| Formula | Functional | d_min(adatom–Ru) at the saddle point of the lowest-energy hopping path [angstrom] | Transition-state height above the clean surface's topmost atom, for the lowest-barrier hop [angstrom] | Atoms-in-molecules (AIM) charge at the saddle point of the minimum-barrier hop [e] | Unsigned Hirshfeld spin moment of the adatom in the transition state for the easiest hop [μ_B] |
|---|---|---|---|---|---|
| one adsorbed P atom on an Ru(0001) substrate | r2SCAN+rVV10 | 2.24 | 1.75 | -0.17 | 0.00 |